[transition-state theory on rev-vdW-DF2//r2SCAN+rVV10] methyl-terminated amorphous SiO2 with residual OH (2.8 Si-CH3 and 1.4 OH per nm²), a model of SiOCH, NH3 adsorbed on a full inhibitor layer of (dimethylamino)trimethylsilane (bound by SiMe3(NMe2) + H* → SiC3H9* + C2H7N; 0.7 per nm²), 1.45 nm² cell (remark: r2SCAN+rVV10 missed its lab check on layers' densities and losses; one patch of a glass that a learned potential made; the slab may have a lower form): Arrhenius activation energy of molecular desorption (250 °C) = 0.24 eV, log10 of the rate constant of molecular desorption in s⁻¹ (150 °C) = 11.1, log10 of the rate constant of molecular desorption in s⁻¹ (250 °C) = 11.7, log10 of the rate constant of molecular desorption in s⁻¹ (350 °C) = 12.1, log10 of the rate constant of molecular desorption in s⁻¹ (450 °C) = 12.3
[transition-state theory on rev-vdW-DF2//r2SCAN+rVV10] amorphous Si3N4 with surface densities of 4.3 NH2 and 4.3 NH per nm², MoCl5 adsorbed on a full inhibitor layer of 1,2-ethanedithiol (bound by ethanedithiol + NH2* → C2H5S2* + NH3; 3.4 per nm²), 1.16 nm² cell (remark: not checked against measurements; one patch of a glass that a learned potential made; the reference layer relaxed to a lower form; the slab has a lower form; with estimated vibrations): Arrhenius activation energy of molecular desorption (400 °C) = 0.94 eV, log10 of the rate constant of molecular desorption in s⁻¹ (250 °C) = 8.6, log10 of the rate constant of molecular desorption in s⁻¹ (400 °C) = 10.6, log10 of the rate constant of molecular desorption in s⁻¹ (550 °C) = 11.9